Crystal	Space group	Case	Functional	Remark	Result	experiment
calcium indium tantalum oxide Ca2InTaO6	#14	-	GGA-PBE	-	formation energy per atom -2.68 eV per atom	-
RbTe	P-62m	-	HSE06 hybrid DFT	-	calculated direct band gap 1.73 eV	-
wurtzite MnO	-	start: r²SCAN	spin-polarised G0W0 from r2SCAN (with PBE+U's spin-orbit coupling added)	-	G0W0 quasiparticle band gap including spin-orbit coupling (r2SCAN starting point) 1.58 eV; splitting between majority- and minority-spin CBMs in r²SCAN-based G0W0 with spin-orbit interaction 0.00 eV; spin-orbit-corrected offset of the lowest empty d level above EC in single-shot GW starting from r2SCAN 3.06 eV	-
lithium platinum lead silicide Li4Pt2PbSi	#115	-	r2SCAN meta-GGA	-	shear modulus μ 33 GPa; modulus of elasticity 88 GPa	-
sodium molybdenum rhenium oxide NaMoReO6	#216	-	GGA-PBE	-	shear modulus μ 113 GPa; modulus of elasticity 289 GPa	-
CoSeO3·H2O	P-1	-	r2SCAN+U	-	maximum atomic magnetic moment μ_max 2.55 μ_B; saturation magnetization 0.00 T; energy advantage of parallel spin alignment over the best alternative arrangement -4 meV per magnetic atom	-
W3Ni3Si2P	#189	-	r2SCAN meta-GGA	-	ρ 12.08 g/cm3; energy relative to the most stable decomposition products 51 meV atom⁻¹; atomisation energy per atom 5.99 eV per atom; density of states at the Fermi level 0.60 per eV per atom	-
sodium mercury chloride NaHgCl3	#62	-	r2SCAN+rVV10	-	total magnetic moment per atom 0.00 μB per atom	-
Fe2Os intermetallic	#164	-	r2SCAN meta-GGA	-	V/N 12.7 Å3/atom	-
sodium neptunium fluoride Na2NpF6	#150	-	r2SCAN+rVV10	the magnetic order is undecided	total magnetic moment per atom 0.33 μB per atom	-
titanium zinc boride Ti2ZnB2	#187	-	r2SCAN meta-GGA	-	V/N 11.9 Å3/atom	-
BaLaF5	P4/mmm	-	r2SCAN meta-GGA	-	total magnetic moment per atom 0.00 μB per atom	-
ordered NbSe1.5S0.5	#156	-	r2SCAN+D4	the magnetic order is undecided	total magnetic moment per atom 0.29 μB per atom	-
strontium tantalum oxide SrTa2O6	#15	no spin	GGA-PBE	-	calculated direct band gap 3.19 eV	SrTa2O6 (orthorhombic, Pnma): band gap = 4.4 eV
Rb6NaO2I	#225	-	r2SCAN+rVV10	-	formation energy per atom -0.96 eV per atom	-
LiScCl2	P63/mmc	-	r2SCAN meta-GGA	-	V/N 17.4 Å3/atom	-
SrYOs3Si3	P4/nmm	-	r2SCAN meta-GGA	-	total magnetic moment per atom 0.00 μB per atom	-
CsZnAuSe2	Cmme	-	HSE06 hybrid DFT	-	calculated bandgap 2.68 eV	-
GdBO2F2	#63	-	GGA-PBE	-	total magnetic moment per atom 0.00 μB per atom	-
nickel oxide Ni7O8	#225	-	a learned potential, harmonic, on a structure that the potential relaxed and DFT didn't	-	wavenumber of the lowest-lying q = 0 optical phonon computed with an ML potential (negative for an unstable mode) 155 cm^-1; highest Γ-point phonon frequency without LO-TO splitting (machine-learning potential) 583 cm^-1; lowest vibrational wavenumber among modes that double the unit cell (machine-learned force field, negative when imaginary) 118 cm^-1; largest imaginary phonon frequency from a machine-learning potential (given as negative, 0 if none) 0 cm^-1; maximum phonon frequency (machine-learning potential) 632 cm^-1; ⟨ωph⟩ (ML potential) 348 cm^-1	-
AgAsO2	C2	-	r2SCAN meta-GGA	-	formation energy per atom -0.87 eV per atom	-
calcium beryllium nitride CaBe2N2	#140	-	G0W0 from r2SCAN, before the exciton	-	one-shot GW bandgap before subtracting the exciton binding energy 3.42 eV	-
Sn3S2I2	#12	-	HSEsol	-	calculated bandgap 1.02 eV	-
iron phosphide Fe3P	#62	-	GGA-PBE	-	formation energy per atom -0.29 eV per atom	Fe3P (I-4): formation enthalpy = -164 kJ/mol (298 K)
AgAsS2	#9	-	GGA-PBE	-	ρ 4.70 g/cm3; energy relative to the most stable decomposition products 32 meV atom⁻¹; atomisation energy per atom 3.00 eV per atom	AgAsS2 (smithite, C2/c): density = 4.88 g/cm³
ordered LiGa0.4Al0.6O2	#160	-	r2SCAN meta-GGA	-	calculated bandgap 5.60 eV	-
Cr2Th3P2O4	#139	-	r2SCAN meta-GGA	-	V/N 16.0 Å3/atom	-
Fr2HgGeTe4	#121	-	r2SCAN+rVV10	-	calculated direct band gap 1.17 eV	-
vanadium tungsten boride VWB2	#38	-	r2SCAN meta-GGA	-	formation energy per atom -0.70 eV per atom	-
Li3CrH2O2	#65	-	r2SCAN meta-GGA	-	calculated direct band gap 2.57 eV	-
KLaCu2As2	C2/m	-	r2SCAN meta-GGA	-	total magnetic moment per atom 0.00 μB per atom	-
RbNaTa2O6	R3m	-	r2SCAN meta-GGA	-	calculated bandgap 2.84 eV	-